Computed values

Task: estimate the GGA-PBEsol result for the orthorhombic AgInS2(100) surface (14.0 Å slab).
Answer: specific surface energy 0.4 J m-2

Q: What does HISS give for the Y3RhPd2InSn2(110) surface in #38 (7.1 Å slab)?
A: The electronic density of states near the Fermi level (within about 0.2 eV) is 0.289 states/eV per atom.

Task: estimate the SOGGA result for the (10-10) surface of Ru2CoAl3 in P-3m1 (10.8 Å film).
Answer: electronic density of states near the Fermi level (within about 0.2 eV) 0.843 states/eV per atom

Task: estimate the r²SCAN result for the Hf4C2SbAs(11-20) surface in #187 (5.1 Å slab).
Answer: workfunction 3.9 eV